{"formula": "the fcc Ir(001) / 6.8 Cl atoms per nm² / fcc Ir(001) junction", "case": "listed from the bottom up, close-packed rows parallel", "xc": "r²SCAN", "remark": "an idealized interface; a lower structure may exist", "⟨q_Bader⟩ of interlayer Cl [e]": -0.36, "min. Cl-Ir interatomic distance, d_min [angstrom]": 2.33}
{"formula": "junction of two Si-terminated CaF2-type CoSi2(111) electrodes separated by a layer of Cl with an areal density of 11.4 atoms nm⁻²", "case": "sequence given from the bottom, parallel close-packed rows, twinned leads", "xc": "r²SCAN", "remark": "an idealized interface", "⟨q_Bader⟩ of interlayer Cl [e]": -0.71, "min. Cl-Si interatomic distance, d_min [angstrom]": 2.08, "min. Cl-Co interatomic distance, d_min [angstrom]": 2.38}